With revPBE+D3(BJ), we obtain for AgTe₃ [No. 229] (-1.5% [111] uniaxial strain) (remark: doubtful) an average DOS within approximately ±0.2 eV of the Fermi level of 0.412 states/eV per atom and a mean Fermi velocity ⟨vF⟩ of 8.120 10⁵ m/s.
Calculations on ordered Zr₀.₅Ti₀.₅Ir₂ [No. 216] (pressure: 20 GPa) with rev-vdW-DF2 yield an average DOS within approximately ±0.2 eV of the Fermi level of 0.998 states/eV per atom.
With PBEsol, we obtain for MoW₂Ta₂N₅ [No. 5] (pressure: 2 GPa) an average DOS within approximately ±0.2 eV of the Fermi level of 0.404 states/eV per atom.
Calculations on V2Se5 [I4/mmm] with revPBE yield an average DOS within approximately ±0.2 eV of the Fermi level of 0.794 states/eV per atom.